trigonal AgBiS2 (No. 152) | GGA-PBE | formation energy per atom: -0.3 eV/atom; vs lab value: AgBiS2 (phase not stated): formation enthalpy -118.6 kJ/mol (298 K, EMF)
hexagonal Ni2Be3Al (No. 191) | r²SCAN | formation energy per atom: -0.3 eV/atom
monoclinic Cs2Ba3Cu2Sb2S10 (No. 12) | r2SCAN+rVV10 | magnetic moment per atom: 0.0 μ_B/atom
Mn16O31 (Cm) | r2SCAN+U | K0: 114 GPa
orthorhombic WMoRe2B2 (No. 42) | r²SCAN | formation energy per atom: -0.3 eV/atom
orthorhombic CsHg2AlF6 (No. 47) | HSE | calculated minimum direct energy gap: 3.34 eV
beta-AgVO3 (No. 8) | r²SCAN | formation energy per atom: -1.9 eV/atom
tetragonal Na3PaF8 (No. 139) | r²SCAN | density: 4.72 g/cm³ | formation energy with respect to competing phases: -46 meV atom⁻¹ | atomisation energy per atom: 5.00 eV/atom
orthorhombic Sr3Co2O5Cl2 (No. 68) | r2SCAN+U+rVV10 | magnetic moment per atom: 0.0 μ_B/atom
monoclinic NaOH·H2O (No. 4) | HSE06+D3 | volume per atom: 8 Å3/atom
rhombohedral Mn3O4(OH)4 (No. 160) | r2SCAN+U | calculated minimum direct energy gap: 1.36 eV
triclinic Ag2Se7S11 (No. 1) | GGA-PBE | magnetic moment per atom: 0.0 μ_B/atom